First-principles data

NaAlSiSe4 [I222]; r2SCAN+rVV10; volume 25.9 Å³ per atom